PtSeTe in P3̄m1, neutral Se_Pt (next to 3 Se and 3 Te), 36-atom cell, from the pure elements by PET-OMat-S (machine-learned potential) (remark: doubtful: it includes the strain energy of another functional's geometry) → E_f 1.92 eV
CuCl₄ in C2/m by vdW-DF-cx → max. atomic spin moment m_s 0.000 μB
Ge₄SSe₃, two-dimensional crystal by HSEsol → EA 3.27 eV
Hf4SSe3Te4 in Pm, neutral Hf vacancy (site 2 of 4), 24-atom cell, from the pure elements by rev-vdW-DF2 (remark: doubtful: it includes the strain energy of another functional's geometry) → E_f 4.74 eV
Cs₂TaF₂Br₄ in C2/m, (110) slab, 18.3 Å film by BEEF-vdW (remark: doubtful: it includes the strain energy of another functional's geometry) → surface energy σ 0.11 J/m2
ZnPS₃ in P1̄, two-dimensional crystal, 1 layer by HISS (remark: doubtful) → reciprocal of the direction-averaged inverse hole effective mass 0.706 m_e
Bf-titanium monoboride by rMS-RPBEl (remark: doubtful: it includes the strain energy of another functional's geometry) → heat of formation -0.85 eV per atom; vs experiment: TiB (Pnma): formation enthalpy -160.25 kJ/mol (single crystal, 298.15 K, reduced from 2340 K using estimated entropy and heat capacity; uncertainty 38 kJ/mol, Knudsen effusion mass spectrometry)
Ga₃NP₂ in I4̄m2, (100) slab, 7.3 Å film by hybrid DFT (HSE06) → EA 4.11 eV
strontium stannate in Imma, vanadium-for-tin substitution, 1 in 6 by r²SCAN+rVV10 → total magnetic moment per cell 1 μB, max. atomic spin moment m_s 0.856 μB
Mg₁₄SiSb in P6̄m2, Li_Mg (next to 10 Mg and 2 Sb), 2.38% Li by DFT-PBEsol → density of states within about 0.4 eV of the Fermi energy 0.385 states/eV per atom
Sc₈GeAs₅ in I4̄ by DFT (r2SCAN) → cell length a 8.179 Å, lattice parameter c 8.160 Å
BaPdSn₃, (100) slab, about 10 Å thick, with Au for the outermost Pd by HISS+SOC → WF 3.83 eV
ScAg₃Zn₂ in P6₃/mmc by DFT-PBEsol → heat of formation -0.18 eV per atom
CaYRh₄Sn₂ in P6̄m2 by r²SCAN+SOC → density of states within about 0.2 eV of the Fermi energy 0.598 states/eV per atom
MgTi₂Nb in P4/mmm, (110) slab, 9.3 Å film by DFT-PBEsol → WF 4.30 eV
Ir₂CoNi in I4̄m2, (100) slab, 5.4 Å film by DFT-PBEsol → surface energy σ 3.12 J/m2